Simulation summary

We ran WC on Ag4In4Se3S5 (space group P1) and found that its m<sub>h</sub>* (harmonic average over directions) is 0.214 m_0.